Simulation summary

r2SCAN run on Ti7Pd9Sb9 in C2 finished: crystal density = 8.12 g/cm3, formation energy with respect to competing phases = 128 meV atom⁻¹, cohesive energy E_c = 4.23 eV atom⁻¹, electronic DOS g(E_F) = 0.51 per eV per atom
r2SCAN run on TlBa3In2O3 in #51 finished: crystal density = 6.96 g/cm3, formation energy with respect to competing phases = 101 meV atom⁻¹, cohesive energy E_c = 4.15 eV atom⁻¹, electronic DOS g(E_F) = 0.14 per eV per atom
r2SCAN+D4 run on Li2NbN2 in #164 finished: crystal density = 4.87 g/cm3, formation energy with respect to competing phases = 104 meV atom⁻¹, electronic DOS g(E_F) = 0.30 per eV per atom
r2SCAN run on TmTa2B6 in #191 finished: crystal density = 11.34 g/cm3, formation energy with respect to competing phases = 41 meV atom⁻¹, electronic DOS g(E_F) = 0.20 per eV per atom
r2SCAN run on CaScAlSi2 in #62 finished: crystal density = 2.90 g/cm3, formation energy with respect to competing phases = 71 meV atom⁻¹, cohesive energy E_c = 4.36 eV atom⁻¹, electronic DOS g(E_F) = 0.27 per eV per atom
r2SCAN+rVV10 run on LiSrSb in #62 finished: crystal density = 4.41 g/cm3, formation energy with respect to competing phases = -86 meV atom⁻¹, cohesive energy E_c = 3.26 eV atom⁻¹
rev-vdW-DF2 run on WSiP3 in #164 finished: crystal density = 5.64 g/cm3, formation energy with respect to competing phases = 22 meV atom⁻¹
r2SCAN run on Mg3Ti2AlB12 in #183 finished: crystal density = 3.33 g/cm3, formation energy with respect to competing phases = 22 meV atom⁻¹, cohesive energy E_c = 5.60 eV atom⁻¹, electronic DOS g(E_F) = 0.15 per eV per atom
r2SCAN run on PrTiN2 in #62 finished: crystal density = 6.75 g/cm3, electronic DOS g(E_F) = 0.351 per eV per atom
r2SCAN run on SnGeO4 in #65 finished: crystal density = 6.62 g/cm3, formation energy with respect to competing phases = 51 meV atom⁻¹, cohesive energy E_c = 4.88 eV atom⁻¹
r2SCAN run on BaCaSn2Te2O12 in #147 finished: crystal density = 5.44 g/cm3, formation energy with respect to competing phases = -2 meV atom⁻¹, cohesive energy E_c = 4.68 eV atom⁻¹
r2SCAN run on La2NbRh3Be12 in #191 finished: crystal density = 5.98 g/cm3, formation energy with respect to competing phases = 23 meV atom⁻¹, cohesive energy E_c = 4.62 eV atom⁻¹, electronic DOS g(E_F) = 0.26 per eV per atom